Simulation summary

When Cd1 Se3 Te1 Zn3 [Pmm2] (+1.2% strain applied along the [010] axis) is calculated with DFT-HSE06, the lowest zone-centre optic mode frequency (negative when imaginary) is 47.83 1/cm.
When F1 H1 La2 Se1 Te1 [Imm2] is calculated with PET-MAD-S 1.6 (machine-learned potential), the atomic volume is 22.3 Å^3/atom.
When HfNbC [R3m] is calculated with RPA@r2SCAN, the E_form is -0.60 eV atom⁻¹.
We ran GW (G0W0 from r2SCAN) on Al2 N5 Sc3 [C2/m] and found that its calculated minimum vertical band gap is 2.811 eV.